GaAl2In3P3Sb3 in Pmm2 / PET-MAD-S 1.6 (machine-learned potential) / formation enthalpy -0.33 eV atom⁻¹